We ran hybrid DFT (HSE06) on Al7MnO32Ru8 [P-1, No. 2] and found that its calculated E_gap is 1.06 eV.

We ran r2SCAN+rVV10 on Na6Se7Sn2 [C2/c, No. 15] and found that its theoretical density is 3.75 g/cm3, its formation energy ΔEcp relative to the most competing phases is 17 meV per atom and its energy of cohesion is 3.19 eV/atom. In experiments on Na6Se7Sn2 (monoclinic), the density is 3.71 g/cm³ (single crystal, experimental density).

We ran r2SCAN+rVV10 on an interstitial B atom in Hg2Se3Zn [Cc, No. 9] and found that its Eb of one added B atom is -2.58 eV, its change in cell volume induced by one extra boron atom is 15.3 Å^3 and its Δμ_tot of the cell upon incorporation of a single B atom is 0.00 μ_B.

We ran DFT (r2SCAN) on Mn11Pd21 [P4/mmm] and found that its mean energy for a set of vacant lattice sites is 1.22 eV.

When an interstitial Fe atom in strontium orthogermanate [Pna21, No. 33] is calculated with r2SCAN, against HSE06's band edges, the donor energy level below the bottom of the conduction band is 1.32 eV, the acceptor level above the VBM is 4.15 eV and the energy separation between the deepest defect level and the nearest band edge is 2.20 eV.

We ran DFT (r2SCAN) on the (111) face of Heusler Ag2LiSn [Fm-3m, No. 225] and found that its surface energy γ is 0.72 J m⁻².

We ran r2SCAN (on a learned potential's structures, which DFT didn't relax again where its forces were small, with any size correction from that potential's own relaxations) on calcite calcium carbonate [R-3c, No. 167] and found that its diffusion barrier of interstitial copper along the most favourable path is 0.39 eV.

We ran HSEsol on thortveitite-type scandium pyrogermanate [C2/m, No. 12] and found that its net magnetization is 0.00 μB/atom.

We ran DFT (r2SCAN) on Ta3W5 [Im-3m] and found that its net magnetization is 0.00 μB/atom.

When the (102) surface of Sr2Ti2O5 [P4/mmm] is calculated with DFT (r2SCAN), the electron work function is 3.31 eV.

We ran DFT (r2SCAN) on the (201) face of C3Hf2Ta2 [C2/m, No. 12] and found that its surface energy γ is 2.59 J m⁻².

We ran hybrid DFT (HSE06) on Ag2HgSe4Sn [Pmn21, No. 31] and found that its calculated E_gap is 0.43 eV.

When Cl3H3NSc [P-1, No. 2] is calculated with hybrid DFT (HSE06), the calculated smallest direct band-gap energy Eg,dir is 5.43 eV.

We ran hybrid DFT (HSE06) on AgCu3O32Rh4S8 [C2/m, No. 12] and found that its calculated E_gap is 2.00 eV.

We ran r2SCAN+U ΔSCF, scaled to measurement on Al5La3O12 garnet and found that its estimated lowest 4f→5d absorption energy of Ce³⁺ is 2.35 eV.

When Mg3Al4Rh(HPO4)4(PO4)4·8H2O [P1, No. 1] is calculated with DFT (r2SCAN), the bulk modulus B is 40 GPa.